1. Br2Cl2CsFr [P-1, no. 2]: B3PW91 (remark: doubtful: it includes the strain energy of another functional's geometry) energy of mixing from FrBrCl and CsBrCl in the C2/m structure 0.002 meV/atom